orthorhombic Ag₂Se(021) surface | r2SCAN+rVV10 | surface energy 0.59 J/m^2